Calculated properties

the study of a defect in DD-RSH-CAM (in r²SCAN's lattice) predicts that F vacancy in Cd(OH)F (P212121) has an EC − ED (DD-RSH-CAM) of 0.90 eV, a defect acceptor level above the VBM (DD-RSH-CAM) of 5.36 eV and a min(ET − EV, EC − ET) for the deepest defect level in DD-RSH-CAM of 0.90 eV.